First-principles data

When the reaction Al(CH3)3* → Al(CH3)2* + CH3* on Al/Ni-terminated NiAl(110) precovered with 2.1 PF3 per nm² (0.94 nm² cell) is calculated with RPBE//rev-vdW-DF2 (remark: the reactant is unbound in this method, so this means little), the activation barrier from the adsorbed reactant is 0.25 eV.